DFT results

Calculations on cobalt nickel silicide (Co3Ni2Si10) (C2/m) (ε_biax = -1.2% in the (001) plane) with GFN1-xTB (tight binding) yield a strain energy E_s of 1.750 meV atom⁻¹ and an average in-plane normal stress (+ tensile, − compressive) of -1.622 GPa. Calculations on RbKRe4As4 (C2/m) (+0.5% biaxial strain in the (010) plane) with SevenNet-0 (machine-learned potential) (remark: doubtful: it relaxed to a cell whose proportions differ from the given one's by over 8%) yield a strain energy E_s of 0.148 meV atom⁻¹ and an average in-plane normal stress (+ tensile, − compressive) of 0.161 GPa. Calculations on wurtzite InAs (ε_biax = -0.5% in the (11-20) plane) with GFN1-xTB (tight binding) yield a strain energy E_s of 0.321 meV atom⁻¹ and an average in-plane normal stress (+ tensile, − compressive) of -0.355 GPa. With PET-OMAD-S+D3(BJ) (machine-learned potential), we obtain for ordered MoS0.75Se1.25 (Pm) ([100] axis strained uniaxially by -1%) a strain energy E_s of 1.051 meV atom⁻¹ and a uniaxial stress (tension positive) of -1.899 GPa. With SevenNet-l3i5 (machine-learned potential), we obtain for strontium manganese iron oxide (Sr2MnFeO6) (P4/mmm) (applied [110]–[001] shear of +1.5%) a strain energy E_s of 0.642 meV atom⁻¹ and a shear stress of 1.153 GPa. With PET-OMat-S (machine-learned potential), we obtain for Hf4CN3 (Cmmm) ([010] axis strained uniaxially by +0.75%) a strain energy E_s of 0.888 meV atom⁻¹ and a uniaxial stress (tension positive) of 3.215 GPa. Calculations on Al3P2As (P3m1) (+3.38% shear strain between [11-20] and [1-100]) with GFN1-xTB (tight binding) yield a strain energy E_s of 2.938 meV atom⁻¹ and a shear stress of 1.296 GPa. With DFT (LDA), we obtain for Ag6Cr2O8BrCl (P4mm) ([100] axis strained uniaxially by -1%) a strain energy E_s of 0.241 meV atom⁻¹ and a uniaxial stress (tension positive) of -0.488 GPa. With PBE+D3(BJ), we obtain for hafnium tin sulfide (HfSnS4) (P3m1) (ε_biax = -1% in the (0001) plane) a strain energy E_s of 2.483 meV atom⁻¹ and an average in-plane normal stress (+ tensile, − compressive) of -1.667 GPa. With PET-MAD-S 1.6+D3(BJ) (machine-learned potential), we obtain for barium tin oxide (BaSnO3) (Imma) ([001] axis strained uniaxially by -1.6%) (remark: doubtful) a strain energy E_s of 3.012 meV atom⁻¹ and a uniaxial stress (tension positive) of -4.307 GPa. With DFT (LDA), we obtain for In2SSe2 (P-3m1) (ε_biax = +2% in the (0001) plane) a strain energy E_s of 7.145 meV atom⁻¹ and an average in-plane normal stress (+ tensile, − compressive) of 2.378 GPa. Calculations on ordered In0.5Ga0.5Se (R3m) ([1-100] axis strained uniaxially by +1.5%) with r²SCAN+D3(BJ) yield a strain energy E_s of 1.331 meV atom⁻¹ and a uniaxial stress (tension positive) of 1.075 GPa. With DFT (LDA), we obtain for an atomically thin sheet of molybdenum sulfide (MoS2) (uniaxial strain ε_yy = -0.8%, y in-plane and ⊥ shortest lattice vector) a strain energy E_s of 0.789 meV atom⁻¹ and an in-plane uniaxial stress (+ tensile, − compressive) of -1.120 N/m. With SevenNet-l3i5+D3(BJ) (machine-learned potential), we obtain for MgSn3O4 (Cm) (-1.2% uniaxial strain along [001]) (remark: doubtful: it relaxed to a cell whose proportions differ from the given one's by over 8%) a strain energy E_s of 0.256 meV atom⁻¹ and a uniaxial stress (tension positive) of -0.442 GPa. With SevenNet-l3i5 (machine-learned potential), we obtain for ordered Cd0.5Zn0.5O (P3m1) (ε_biax = -1% in the (0001) plane) a strain energy E_s of 1.231 meV atom⁻¹ and an average in-plane normal stress (+ tensile, − compressive) of -1.358 GPa. Calculations on Cd2ZnSeTe2 (P3m1) (+1.6% biaxial strain in the (10-10) plane) with Stillinger-Weber (force field) yield a strain energy E_s of 3.934 meV atom⁻¹ and an average in-plane normal stress (+ tensile, − compressive) of 1.310 GPa.